Simulation summary

- CaCrO4 in #141, manganese-for-calcium substitution: r²SCAN with HSE06 band edges unpaired-spin count for q = +2 3, unpaired-spin count for q = +1 4, unpaired-spin count for q = 0 5
- Sr2Au4GaSi3 in #115, (112)-oriented surface, top layer AuSi, then Sr2Au2GaSi: r2SCAN surface energy σ 0.8 J/m²
- Sr2Cu2S3 in #12, (20-1)-oriented surface, top layer Cu, then S, from the bulk band edges: r2SCAN E_vac − E_CBM 3.3 eV
- CaPt2Ge2 in #129, (101)-oriented surface, top layer a half-occupied layer of Ca, then PtGe: r2SCAN electron work function 3.3 eV